1. C14H14N4O6 (P-1), +1.2% uniaxial strain along [010]: RS-DDH calculated min. direct gap 5.205 eV
2. ordered Sb₂Se₀.₂₅S₁.₂₅Te₁.₅ (#6): r2SCAN+D3(BJ) calculated min. direct gap 0.252 eV
3. C4H5N3O2 (P1), -1% uniaxial strain along [010]: DFT-LDA calculated min. direct gap 2.282 eV
4. C₂₆H₁₂S₈ (#2), at a pressure of 2 GPa: r2SCAN+D3(BJ) calculated min. direct gap 1.262 eV